Calculated properties

| Formula | Symmetry | Case | Method | Remark | Result |
|---|---|---|---|---|---|
| tetragonal Ta₂WCo₉ | P4/mmm, tetragonal | - | r2SCAN + SOC | - | MCA constant -0.037 MJ/m³; E_MAE -0.0036 meV per magnetic atom |
| triclinic PbC₁₂N₄H₁₀Cl₂ | P1̄, triclinic | - | r2SCAN + SOC | - | 900 K conductivity-to-relaxation-time ratio (undoped) 3e-05 ×10¹⁸ per Ω m s |
| RuIrSb6 | C2/m | - | r2SCAN+rVV10 | - | zz component of the Ir electric-field-gradient tensor in its principal axis system 6.58 ×10²¹ V/m²; EFG asymmetry parameter η at the Ir site 0.19 |
| Ti3PtGa2 | P4/mmm | - | r2SCAN | - | zz component of the Pt electric-field-gradient tensor in its principal axis system -11.8 ×10²¹ V/m²; EFG asymmetry parameter η at the Pt site 0.00 |
| orthorhombic La₃CuAu₂ | Cmmm, orthorhombic | - | r2SCAN | - | Au NQCC (absolute value) 32.6 MHz; Au NQR frequency ν_NQR (highest line) 16.6 MHz |
| monoclinic BaSrCa₂ | Cm, monoclinic | - | r2SCAN | - | bare plasma frequency ω_pl 1.06 eV; √⟨v_F²⟩ 2.06 ×10⁵ m/s; ρ_0λ product 97.7 ×10⁻¹⁶ Ω m²; min. plasma freq. 0.86 eV; highest plasma frequency ω_p in any direction 1.24 eV; ρλ along the most favorable axis 71.7 ×10⁻¹⁶ Ω m² |
| CoS2 | Pnnm | - | r2SCAN | - | elastic constant C55 23.3 GPa |
| orthorhombic chromium(VI) oxide (CrO₃) | Ama2, orthorhombic | V_{O}, site 4b at 0.25 0.28 0.13 | HSE06 | further charges may be stable | (+1/0) CTL above the VBM 1.59 eV; (+1/0) CTL below the CBM 1.82 eV |
| Zn₃P₂(001) with a ZnGa₂O₄(100) overlayer | - | - | r2SCAN+rVV10 with HSE06 band edges | this method missed its lab check | VBO (ZnGa₂O₄ − Zn₃P₂) -4.44 eV; CBO (ZnGa₂O₄ − Zn₃P₂) -1.20 eV |
| monoclinic BiPdCl₆ | C2/m, monoclinic | - | r2SCAN+rVV10 shifted to the HSE06 gap | - | direct optical absorption coefficient α at λ = 589 nm 40 per μm |
| Sc5IrAu2 | Pbam | - | r2SCAN | - | Au NQCC (absolute value) 400 MHz; Au NQR frequency ν_NQR (highest line) 215 MHz |
| orthorhombic ZrVIr | Imma, orthorhombic | - | r2SCAN | - | EFG asymmetry parameter η at the V site 0.16 |